Relaxed structures from a DFT study of a free-standing 0.82 nm diameter [10-10] nanowire of TaSi2 (P6222); 30 atoms per repeat

They can include metastable forms, forms that only their symmetry keeps from distorting, and reference structures, such as a clean host or a free molecule. Many lattices were held, and may come from another functional.

A wire (20 Si and 10 Ta atoms), relaxed in PBEsol:
30
Lattice="8.2839 0 0 0 18 0 0 -9 15.5885" pbc="T F F"
Si 6.781 3.388 4.493
Si 1.456 3.452 4.547
Si 2.686 5.548 4.547
Si 5.645 5.612 4.493
Ta 4.132 3.401 4.675
Ta 0.01 5.599 4.675
Si 7.683 2.204 6.646
Si 4.743 6.796 6.646
Si 4.823 2.099 6.724
Ta 2.088 2.257 6.741
Si 0.623 4.401 6.72
Si 3.519 4.599 6.72
Ta 2.054 6.743 6.741
Si 7.603 6.901 6.724
Ta 6.213 4.5 6.801
Ta 6.196 2.257 8.847
Ta 2.071 4.5 8.788
Ta 6.23 6.743 8.847
Si 3.461 2.099 8.865
Si 0.601 2.204 8.942
Si 7.661 4.401 8.868
Si 4.765 4.599 8.868
Si 3.541 6.796 8.942
Si 0.681 6.901 8.865
Ta 4.152 3.401 10.914
Ta 8.274 5.599 10.914
Si 6.828 3.452 11.042
Si 5.598 5.548 11.042
Si 1.503 3.388 11.096
Si 2.639 5.612 11.096

A wire (20 Si and 10 Ta atoms), relaxed in r2SCAN:
30
Lattice="8.2839 0 0 0 18 0 0 -9 15.5885" pbc="T F F"
Si 6.778 3.392 4.499
Si 1.48 3.456 4.532
Si 2.662 5.544 4.532
Si 5.648 5.608 4.499
Ta 4.132 3.4 4.672
Ta 0.009 5.6 4.672
Si 7.686 2.19 6.644
Si 4.739 6.81 6.644
Si 4.804 2.09 6.734
Ta 2.074 2.246 6.748
Si 0.609 4.386 6.712
Si 3.533 4.614 6.712
Ta 2.068 6.754 6.748
Si 7.622 6.91 6.734
Ta 6.213 4.5 6.818
Ta 6.21 2.246 8.841
Ta 2.071 4.5 8.77
Ta 6.216 6.754 8.841
Si 3.48 2.09 8.854
Si 0.597 2.19 8.945
Si 7.675 4.386 8.876
Si 4.751 4.614 8.876
Si 3.544 6.81 8.945
Si 0.662 6.91 8.854
Ta 4.151 3.4 10.917
Ta 8.274 5.6 10.917
Si 1.506 3.392 11.09
Si 6.804 3.456 11.056
Si 5.622 5.544 11.056
Si 2.636 5.608 11.09
